First-principles data

With LAK on r²SCAN geometries, we obtain for c-Ge (Fd-3m) at a substitutional Ga doping level of 3.4×10²⁰ cm⁻³ (atomic fraction 0.781%) (periodic neutral impurities, r2SCAN lattice of the undoped host, spin-orbit coupling neglected, conduction band minimum taken at the L point) (remark: not checked against measurements) a Fermi velocity relative to that of the undoped band, corrected for supercell zone folding of 0.99, a Bloch spectral weight of the unfolded band at the Fermi level EF of 96 %, a gallium admixture in the band at the Fermi energy of 1.8 % and a wavefunction weight of the undoped band on the replaced atom at kF of 0.8 %.

With TASK on r²SCAN geometries, we obtain for tin-doped 4H-SiC (P6_3mc) containing 3.0×10²¹ cm⁻³ of substitutional Sn_Si (6.25% of that sublattice) (neutral impurity under periodic boundary conditions, hexagonal-layer site surrounded by 4 C, site-symmetry group 3m, cell held at the undoped r2SCAN lattice, without spin-orbit coupling) (remark: not checked against measurements; another form is close in energy, and other methods may prefer it) a doped-to-undoped conduction band velocity ratio at the filling level for one electron per dopant, corrected for supercell band folding of 0.94, a spectral weight retained by the unfolded CB at the energy that one electron per dopant would fill it to of 93 %, a Sn-derived fraction of the conduction band (CB) at the nominal Fermi level for one electron per impurity of 3.9 % and a projected weight of the undoped conduction band on the atom to be replaced, at the level one electron per dopant would reach of 4.6 %.

With LAK on r²SCAN geometries, we obtain for Ge (Fd-3m) with Sb on 3.12% of the Ge sites (1.4×10²¹ cm⁻³) (periodic array of neutral dopants, at the undoped r2SCAN lattice, no spin-orbit coupling, conduction band edge taken at L) (remark: not checked against measurements) a Fermi velocity relative to that of the undoped band, corrected for supercell zone folding of 1, a Bloch spectral weight of the unfolded band at the Fermi level EF of 97 %, an antimony admixture in the band at the Fermi energy of 7.4 % and a wavefunction weight of the undoped band on the replaced atom at kF of 3.1 %.

Calculations on 3C-SiC (F-43m) with P on 6.25% of the C sites (3.0×10²¹ cm⁻³) (periodic array of neutral dopants, at the undoped r2SCAN lattice, no spin-orbit coupling) with LAK on r²SCAN geometries (remark: not checked against measurements) yield a Fermi velocity relative to that of the undoped band, corrected for supercell zone folding of 1.02, a Bloch spectral weight of the unfolded band at the Fermi level EF of 86 %, a phosphorus admixture in the band at the Fermi energy of 5.5 % and a wavefunction weight of the undoped band on the replaced atom at kF of 1.4 %.

Calculations on Zn-site-doped InGaZnO4 (R3m, Hf/(Hf + Zn) = 6.25 at.%, N_Hf = 7.7×10²⁰ cm⁻³) (gallium and zinc occupying different crystal layers, neutral dopant superlattice, r2SCAN cell parameters of the undoped host, SOC excluded) with LAK on r²SCAN geometries (remark: not checked against measurements) yield a Fermi velocity relative to that of the undoped band, corrected for supercell zone folding of 1, a Bloch spectral weight of the unfolded band at the Fermi level EF of 99 %, a hafnium admixture in the band at the Fermi energy of 0.5 % and a wavefunction weight of the undoped band on the replaced atom at kF of 0.5 %.

Calculations on Al-doped InGaZnO4 (R3m, 25% of Ga sites substituted, 3.1×10²¹ cm⁻³) (gallium and zinc occupying different crystal layers, neutral dopant superlattice, r2SCAN cell parameters of the undoped host, SOC excluded) with TASK on r²SCAN geometries (remark: not checked against measurements) yield a doped-to-undoped conduction band velocity ratio at the filling level for one electron per dopant, corrected for supercell band folding of 0.98, a spectral weight retained by the unfolded CB at the energy that one electron per dopant would fill it to of 97 %, an Al-derived fraction of the conduction band (CB) at the nominal Fermi level for one electron per impurity of 1.1 % and a projected weight of the undoped conduction band on the atom to be replaced, at the level one electron per dopant would reach of 4.8 %.

Calculations on As-site-doped InAs (F-43m) with 6.6×10²⁰ Te atoms per cm³ (3.7% of that sublattice) (neutral dopants in a periodic supercell, lattice constants fixed at the undoped r2SCAN+rVV10 values, without SOC) with LAK on r²SCAN geometries (remark: not checked against measurements) yield a Fermi velocity relative to that of the undoped band, corrected for supercell zone folding of 1, a Bloch spectral weight of the unfolded band at the Fermi level EF of 99 %, a tellurium admixture in the band at the Fermi energy of 1.9 % and a wavefunction weight of the undoped band on the replaced atom at kF of 1.4 %.

With r²SCAN, we obtain for tetragonal SnO2 (P42/mnm) doped with 5.7×10²⁰ cm⁻³ Hf (2.08% of the Sn sites) (periodic neutral impurities, r2SCAN lattice of the undoped host, spin-orbit coupling neglected) (remark: not checked against measurements) a doped-to-undoped conduction band velocity ratio at the filling level for one electron per dopant, corrected for supercell band folding of 0.99, a spectral weight retained by the unfolded CB at the energy that one electron per dopant would fill it to of 98 %, a Hf-derived fraction of the conduction band (CB) at the nominal Fermi level for one electron per impurity of 0.3 % and a projected weight of the undoped conduction band on the atom to be replaced, at the level one electron per dopant would reach of 1.1 %.

Calculations on heavily Cd-doped GaN (P6₃mc) at a doping level of 9.2×10²⁰ cm⁻³ (2.08% of Ga replaced) (periodic neutral impurities, r2SCAN lattice of the undoped host, spin-orbit coupling neglected) with LAK on r²SCAN geometries (remark: not checked against measurements; the mass is rough, as the band is strongly mixed) yield a Fermi velocity relative to that of the undoped band, corrected for supercell zone folding of 0.76.

Calculations on Si3Ge (P-4m2) with Sb on 2.08% of the Ge sites (2.5×10²⁰ cm⁻³) (ordered alloy, periodic array of neutral dopants, at the undoped r2SCAN lattice, no spin-orbit coupling) with LAK on r²SCAN geometries (remark: not checked against measurements) yield a Fermi velocity relative to that of the undoped band, corrected for supercell zone folding of 1, a Bloch spectral weight of the unfolded band at the Fermi level EF of 97 %, an antimony admixture in the band at the Fermi energy of 3.3 % and a wavefunction weight of the undoped band on the replaced atom at kF of 0.9 %.

With r²SCAN, we obtain for 3C-SiC (F-43m) with N on 3.12% of the C sites (1.5×10²¹ cm⁻³) (periodic array of neutral dopants, at the undoped r2SCAN lattice, no spin-orbit coupling) (remark: not checked against measurements) a Fermi velocity relative to that of the undoped band, corrected for supercell zone folding of 1, a Bloch spectral weight of the unfolded band at the Fermi level EF of 95 %, a nitrogen admixture in the band at the Fermi energy of 2.2 % and a wavefunction weight of the undoped band on the replaced atom at kF of 0.9 %.

With HSE06 on r²SCAN geometries, we obtain for C2/m β-Ga2O3 with 2.5% Ge substitution on the Ga sublattice (9.5×10²⁰ dopants/cm³) (neutral dopants periodically arranged on Cs sites with 4-fold oxygen coordination, undoped lattice constants from r2SCAN, SOC omitted) (remark: not checked against measurements; another form is close in energy, and other methods may prefer it) a Fermi velocity relative to that of the undoped band, corrected for supercell zone folding of 1.02, a Bloch spectral weight of the unfolded band at the Fermi level EF of 97 %, a germanium admixture in the band at the Fermi energy of 3.1 % and a wavefunction weight of the undoped band on the replaced atom at kF of 1.2 %.

Calculations on crystalline SiGe (F-43m) containing 6.25 Sn_Ge impurities per hundred Ge sites (1.5×10²¹ cm⁻³) (ordered alloy phase, periodic dopants in the neutral charge state, undoped r2SCAN lattice vectors, spin-orbit effects omitted) with r²SCAN (remark: not checked against measurements) yield a doped-to-undoped conduction band velocity ratio at the filling level for one electron per dopant, corrected for supercell band folding of 1, a spectral weight retained by the unfolded CB at the energy that one electron per dopant would fill it to of 98 %, a Sn-derived fraction of the conduction band (CB) at the nominal Fermi level for one electron per impurity of 3.6 % and a projected weight of the undoped conduction band on the atom to be replaced, at the level one electron per dopant would reach of 3.2 %.

With LAK on r²SCAN geometries, we obtain for β-Ga2O3 (C2/m) with In on 1.67% of the Ga sites (6.3×10²⁰ cm⁻³) (periodic array of neutral dopants, site beside 6 O, at the undoped r2SCAN lattice, no spin-orbit coupling) (remark: not checked against measurements) a doped-to-undoped conduction band velocity ratio at the filling level for one electron per dopant, corrected for supercell band folding of 1, a spectral weight retained by the unfolded CB at the energy that one electron per dopant would fill it to of 100 %, an In-derived fraction of the conduction band (CB) at the nominal Fermi level for one electron per impurity of 1.4 % and a projected weight of the undoped conduction band on the atom to be replaced, at the level one electron per dopant would reach of 0.9 %.

Calculations on Ge-doped Si (Fd-3m, 3.12 at.% substitutional Ge, 1.5×10²¹ cm⁻³) (periodic neutral impurities, r2SCAN lattice of the undoped host, spin-orbit coupling neglected) with LAK on r²SCAN geometries (remark: not checked against measurements) yield a doped-to-undoped conduction band velocity ratio at the filling level for one electron per dopant, corrected for supercell band folding of 1, a spectral weight retained by the unfolded CB at the energy that one electron per dopant would fill it to of 99 %, a Ge-derived fraction of the conduction band (CB) at the nominal Fermi level for one electron per impurity of 3.7 % and a projected weight of the undoped conduction band on the atom to be replaced, at the level one electron per dopant would reach of 3.1 %.

Calculations on As-site-doped GaAs (F-43m) with 3.4×10²⁰ O atoms per cm³ (1.56% of that sublattice) (periodic neutral impurities, r2SCAN lattice of the undoped host, spin-orbit coupling neglected) with LAK on r²SCAN geometries (remark: not checked against measurements) yield a doped-to-undoped conduction band velocity ratio at the filling level for one electron per dopant, corrected for supercell band folding of 0.77, a spectral weight retained by the unfolded CB at the energy that one electron per dopant would fill it to of 89 %, an O-derived fraction of the conduction band (CB) at the nominal Fermi level for one electron per impurity of 3.1 % and a projected weight of the undoped conduction band on the atom to be replaced, at the level one electron per dopant would reach of 0.6 %.

Calculations on SnO2 (P42/mnm) with Mo on 4.17% of the Sn sites (1.1×10²¹ cm⁻³) (periodic array of neutral dopants, at the undoped r2SCAN lattice, no spin-orbit coupling) with r²SCAN (remark: not checked against measurements; dopant states pin the Fermi level, so the carrier count is an estimate) yield a doped-to-undoped conduction band velocity ratio at the filling level for one electron per dopant, corrected for supercell band folding of 0.94, a spectral weight retained by the unfolded CB at the energy that one electron per dopant would fill it to of 96 %, a Mo-derived fraction of the conduction band (CB) at the nominal Fermi level for one electron per impurity of 0.6 % and a projected weight of the undoped conduction band on the atom to be replaced, at the level one electron per dopant would reach of 2.2 %.

Calculations on InGaZnO4 (R3m) with Ti on 11.1% of the Ga sites (1.4×10²¹ cm⁻³) (crystal with Ga and Zn in separate layers, periodic array of neutral dopants, at the undoped r2SCAN lattice, no spin-orbit coupling) with HSE06 on r²SCAN geometries (remark: not checked against measurements) yield a Fermi velocity relative to that of the undoped band, corrected for supercell zone folding of 0.92, a Bloch spectral weight of the unfolded band at the Fermi level EF of 88 %, a titanium admixture in the band at the Fermi energy of 7.5 % and a wavefunction weight of the undoped band on the replaced atom at kF of 1.8 %.

With HSE06 on r²SCAN geometries, we obtain for crystalline GaAs (F-43m) containing 6.25 Si_As impurities per hundred As sites (1.4×10²¹ cm⁻³) (periodic neutral impurities, r2SCAN lattice of the undoped host, spin-orbit coupling neglected) (remark: not checked against measurements) a Fermi velocity relative to that of the undoped band, corrected for supercell zone folding of 1.03, a Bloch spectral weight of the unfolded band at the Fermi level EF of 84 %, a silicon admixture in the band at the Fermi energy of 7.6 % and a wavefunction weight of the undoped band on the replaced atom at kF of 4.4 %.

With TASK on r²SCAN geometries, we obtain for Ge-site-doped SiGe (F-43m) with 8.7×10²⁰ P atoms per cm³ (3.7% of that sublattice) (ordered alloy phase, periodic dopants in the neutral charge state, undoped r2SCAN lattice vectors, spin-orbit effects omitted) (remark: not checked against measurements) a Fermi velocity relative to that of the undoped band, corrected for supercell zone folding of 0.97, a Bloch spectral weight of the unfolded band at the Fermi level EF of 93 %, a phosphorus admixture in the band at the Fermi energy of 6.1 % and a wavefunction weight of the undoped band on the replaced atom at kF of 2.0 %.

Calculations on indium-doped 4H-SiC (P6_3mc) containing 1.3×10²¹ cm⁻³ of substitutional In_C (2.78% of that sublattice) (neutral impurity under periodic boundary conditions, hexagonal-layer site surrounded by 4 Si, site-symmetry group 3m, cell held at the undoped r2SCAN lattice, without spin-orbit coupling) with TASK on r²SCAN geometries (remark: not checked against measurements; another form is close in energy, and other methods may prefer it) yield a band velocity relative to the undoped band's (corrected for the array's band folding, valence band, at the level that one hole per dopant would reach) of 0.91, a spectral weight retained by the unfolded valence band at the level one hole per dopant would reach of 76 %, a share of the band on In (valence band, at the level that one hole per dopant would reach) of 0.4 % and a share of the band on the replaced atom before doping (valence band, at the level that one hole per dopant would reach) of 2.1 %.

Calculations on GaN (P63mc) with Ge on 1.39% of the Ga sites (6.1×10²⁰ cm⁻³) (periodic array of neutral dopants, at the undoped r2SCAN lattice, no spin-orbit coupling) with r²SCAN (remark: not checked against measurements) yield a Fermi velocity relative to that of the undoped band, corrected for supercell zone folding of 1, a Bloch spectral weight of the unfolded band at the Fermi level EF of 98 %, a germanium admixture in the band at the Fermi energy of 1.4 % and a wavefunction weight of the undoped band on the replaced atom at kF of 0.5 %.

With LAK on r²SCAN geometries, we obtain for tetragonal SnO2 (P42/mnm) doped with 8.6×10²⁰ cm⁻³ Cl (1.56% of the O sites) (periodic dopants (q = 0, site sym. mm2), undoped r2SCAN cell, w/o SOC) (remark: not checked against measurements; another form is close in energy, and other methods may prefer it) a Fermi velocity relative to that of the undoped band, corrected for supercell zone folding of 0.99, a Bloch spectral weight of the unfolded band at the Fermi level EF of 98 %, a chlorine admixture in the band at the Fermi energy of 0.9 % and a wavefunction weight of the undoped band on the replaced atom at kF of 0.7 %.

With TASK on r²SCAN geometries, we obtain for SnO2 (P42/mnm) with Bi on 4.17% of the Sn sites (1.1×10²¹ cm⁻³) (periodic array of neutral dopants, at the undoped r2SCAN lattice, no spin-orbit coupling) (remark: not checked against measurements; its carriers are neither clearly free nor bound) a doped-to-undoped conduction band velocity ratio at the filling level for one electron per dopant, corrected for supercell band folding of 0.93, a spectral weight retained by the unfolded CB at the energy that one electron per dopant would fill it to of 82 %, a Bi-derived fraction of the conduction band (CB) at the nominal Fermi level for one electron per impurity of 2.2 % and a projected weight of the undoped conduction band on the atom to be replaced, at the level one electron per dopant would reach of 2.3 %.

Calculations on hexagonal SiC (4H, P6₃mc) containing 7.6×10²⁰ Ge atoms/cm³ in place of 1.56% of the Si atoms (neutral impurity under periodic boundary conditions, hexagonal-layer site surrounded by 4 C, site-symmetry group 3m, cell held at the undoped r2SCAN lattice, without spin-orbit coupling) with LAK on r²SCAN geometries (remark: not checked against measurements; another form is close in energy, and other methods may prefer it) yield a doped-to-undoped conduction band velocity ratio at the filling level for one electron per dopant, corrected for supercell band folding of 1, a spectral weight retained by the unfolded CB at the energy that one electron per dopant would fill it to of 99 %, a Ge-derived fraction of the conduction band (CB) at the nominal Fermi level for one electron per impurity of 1.2 % and a projected weight of the undoped conduction band on the atom to be replaced, at the level one electron per dopant would reach of 1.2 %.

Calculations on heavily boron-doped 3C-SiC (F-43m, doping concentration 1.5×10²¹ cm⁻³, 3.12% C-site substitution) (periodic neutral impurities, r2SCAN lattice of the undoped host, spin-orbit coupling neglected) with LAK on r²SCAN geometries (remark: not checked against measurements; its carriers are neither clearly free nor bound) yield a band velocity relative to the undoped band's (corrected for the array's band folding, valence band, at the level that one hole per dopant would reach) of 0.97, a spectral weight retained by the unfolded valence band at the level one hole per dopant would reach of 61 %, a share of the band on B (valence band, at the level that one hole per dopant would reach) of 15 % and a share of the band on the replaced atom before doping (valence band, at the level that one hole per dopant would reach) of 2.3 %.

Calculations on c-Si (Fd-3m) at a substitutional Ge doping level of 9.2×10²⁰ cm⁻³ (atomic fraction 1.85%) (periodic neutral impurities, r2SCAN lattice of the undoped host, spin-orbit coupling neglected) with HSE06 on r²SCAN geometries (remark: not checked against measurements) yield a doped-to-undoped conduction band velocity ratio at the filling level for one electron per dopant, corrected for supercell band folding of 1, a spectral weight retained by the unfolded CB at the energy that one electron per dopant would fill it to of 100 %, a Ge-derived fraction of the conduction band (CB) at the nominal Fermi level for one electron per impurity of 2.1 % and a projected weight of the undoped conduction band on the atom to be replaced, at the level one electron per dopant would reach of 1.9 %.

Calculations on In-site-doped InAs (F-43m) with 2.8×10²⁰ C atoms per cm³ (1.56% of that sublattice) (neutral dopants in a periodic supercell, lattice constants fixed at the undoped r2SCAN+rVV10 values, without SOC) with LAK on r²SCAN geometries (remark: not checked against measurements; its carriers are neither clearly free nor bound) yield a doped-to-undoped conduction band velocity ratio at the filling level for one electron per dopant, corrected for supercell band folding of 0.91, a spectral weight retained by the unfolded CB at the energy that one electron per dopant would fill it to of 77 %, a C-derived fraction of the conduction band (CB) at the nominal Fermi level for one electron per impurity of 2.0 % and a projected weight of the undoped conduction band on the atom to be replaced, at the level one electron per dopant would reach of 0.9 %.

Calculations on heavily Mg-doped ZnO (P6₃mc) at a doping level of 5.9×10²⁰ cm⁻³ (1.39% of Zn replaced) (periodic neutral impurities, r2SCAN lattice of the undoped host, spin-orbit coupling neglected) with TASK on r²SCAN geometries (remark: not checked against measurements) yield a doped-to-undoped conduction band velocity ratio at the filling level for one electron per dopant, corrected for supercell band folding of 1, a spectral weight retained by the unfolded CB at the energy that one electron per dopant would fill it to of 100 %, a Mg-derived fraction of the conduction band (CB) at the nominal Fermi level for one electron per impurity of 0.1 % and a projected weight of the undoped conduction band on the atom to be replaced, at the level one electron per dopant would reach of 0.7 %.

Calculations on InGaZnO4 (R3m) with Zr on 25% of the Ga sites (3.1×10²¹ cm⁻³) (crystal with Ga and Zn in separate layers, periodic array of neutral dopants, at the undoped r2SCAN lattice, no spin-orbit coupling) with r²SCAN (remark: not checked against measurements) yield a Fermi velocity relative to that of the undoped band, corrected for supercell zone folding of 1.03, a Bloch spectral weight of the unfolded band at the Fermi level EF of 90 %, a zirconium admixture in the band at the Fermi energy of 1.7 % and a wavefunction weight of the undoped band on the replaced atom at kF of 4.3 %.

Calculations on SiGe (F-43m) with C on 6.25% of the Si sites (1.5×10²¹ cm⁻³) (ordered alloy, periodic array of neutral dopants, at the undoped r2SCAN lattice, no spin-orbit coupling) with TASK on r²SCAN geometries (remark: not checked against measurements) yield a doped-to-undoped conduction band velocity ratio at the filling level for one electron per dopant, corrected for supercell band folding of 0.91, a spectral weight retained by the unfolded CB at the energy that one electron per dopant would fill it to of 78 %, a C-derived fraction of the conduction band (CB) at the nominal Fermi level for one electron per impurity of 5.9 % and a projected weight of the undoped conduction band on the atom to be replaced, at the level one electron per dopant would reach of 3.0 %.

Calculations on P-site-doped InP (F-43m) with 3.1×10²⁰ Si atoms per cm³ (1.56% of that sublattice) (neutral dopants in a periodic supercell, lattice constants fixed at the undoped r2SCAN+rVV10 values, without SOC) with TASK on r²SCAN geometries (remark: not checked against measurements) yield a Fermi velocity relative to that of the undoped band, corrected for supercell zone folding of 0.89, a Bloch spectral weight of the unfolded band at the Fermi level EF of 73 %, a silicon admixture in the band at the Fermi energy of 6.6 % and a wavefunction weight of the undoped band on the replaced atom at kF of 1.2 %.